formula	space group	functional	remark	formation enthalpy [eV per atom]
Ca₂O₈P₂Sr	R3̄m	revTPSS	doubtful: it includes the strain energy of another functional's geometry	-2.90